DFT results

* N1 O5 Sc5 (100) surface [C2/m, no. 12], 14.0 Å film: r2SCAN meta-GGA surface energy 2.62 J/m²